Calculated properties

We ran HSE06 hybrid DFT on In at the Mo position in 3R-moly disulfide and found that its In–S nearest-neighbour bond length for charge -3 is 2.53 angstrom and its displacement of In from the lattice site in charge state -3 is 0.02 angstrom.